DFT results

Mg4O8SiTi (space group Pmn2_1) was studied in r²SCANh, where its total magnetic moment per atom equals 0.00 Bohr magnetons per atom.

AlGd2Li (space group Fm-3m) was studied in r²SCAN, where its total magnetic moment per atom equals 0.00 Bohr magnetons per atom.